A (0 1 0)-oriented surface of monoclinic HgPb5Te6 [C2/m, no. 12] (film thickness 13.5 Å) was studied in PBEsol, where its surface energy per unit area equals 0.28 J m⁻². Pd_Al⁰ in monoclinic Al2Pd7Sr3 [C2/m, no. 12] (36-atom host supercell, chemical potentials taken from the elemental phases) was studied in MACE-MPA-0 (machine-learned potential), where its formation energy equals 1.57 eV.